[r2SCAN+rVV10] a free-standing (-101) film of 8 cation layers cut from monoclinic (P21/c) Hf0.5Zr0.5O2, Hf and Zr in alternate planes, with 1 HCl taken up on each face per 35 Å² cell (remark: not checked against measurements): mean bond length of Cl bound to 1 cation (at the surface) = 2.39 Å, mean Bader charge of Cl bound to 1 cation (at the surface) = -0.67 e, mean bond length of O bound to 3 cations (at the surface) = 2.10 Å, mean Bader charge of O bound to 3 cations (at the surface) = -1.30 e, mean bond length of OH bound to 2 cations (at the surface) = 2.18 Å, mean Bader charge of OH bound to 2 cations (at the surface) = -0.68 e